Calculations on a Ba_{Hf}-H_{i} pair in monoclinic HfO2 in No. 14 (net spin 1 μB at charge 0 and 0 μB at charge -1, in a metastable form at charge -1) with DD-r²SCAN (remark: one charge is never the lowest (negative U); such values missed their lab check) yield an emission width at 0 K (electron capture at charge 0) of 0.55 eV.